formula & space group & functional & spin polarization P of the electric current (P < 0 for minority spin) [%] & smallest principal plasma frequency [eV] & maximum plasma frequency over all directions [eV] & bulk resistivity times mean free path, ρ$_{0λ}$ [10⁻¹⁶ Ω m²] & ρλ figure of merit along the optimum axis [10⁻¹⁶ Ω m²] & resistivity times electron mean free path along the axis where the product is largest [10⁻¹⁶ Ω m²] \\
\hline
Ga$_{3}$Rh$_{4}$Si & R3, No. 146 & r2SCAN meta-GGA & 0.00 & 3.81 & 3.85 & 14.3 & 14.2 & 14.4 \\
GaFeCo$_{2}$ & Fm-3m, No. 225 & r2SCAN meta-GGA & 92 & 5.96 & 5.96 & 11.1 & 11.1 & 11.1 \\
TmCuAl & P-62m & r2SCAN meta-GGA & 0.00 & 3.83 & 4.77 & 13.8 & 10.8 & 16.1 \\
Al$_{3}$FeLu$_{2}$ & R-3m, No. 166 & r2SCAN meta-GGA & 34 & 4.22 & 4.57 & 12.7 & 10.4 & 14.2 \\